Simulation summary

InGaAl2Sb4 (P1) (P1 order with 54% unlike pairs) was studied in DFT-PBEsol, where its average electron effective mass equals 0.04 mₑ.
Within DFT-PBEsol, InBN₂ (P3m1, no. 156) is found to have an average electron effective mass of 0.18 mₑ.
YAl₃O₆ (R3, no. 146) was studied in DFT (r2SCAN), where its average electron effective mass equals 0.47 mₑ.
PbSi5N8 (R-3m) was studied in DFT-PBE, where its average electron effective mass equals 0.29 mₑ.